Calculated properties

According to r2SCAN+rVV10, orthorhombic LaPSe2S2 (Pnnm, No. 58) has an enthalpy of formation of -1.19 eV per atom.